Simulation summary

compound  case  theory  remark  result
monoclinic HfO2  Al_Hf–Si_Hf complex, charge 0, spin 1/2, about C1 symmetry, nucleus: Hf with 7 O at 2.02 to 2.29 Å, 2.15 Å from the atom with the most spin  hybrid DFT (HSE06)  a lower, rearranged state exists  Voronoi atomic spin population ρ -0.004 electrons; Nd↑ − Nd↓ in the atom's PAW sphere -0.005 electrons
α-quartz SiO2  Tc_Si center, net charge +1, spin quantum number 1, approx. C2 local symmetry  hybrid DFT (HSE06)  -  total net spin on oxygen atoms 0.59 electrons; total net spin on silicon atoms 0.03 electrons; total net spin on technetium atoms 1.38 electrons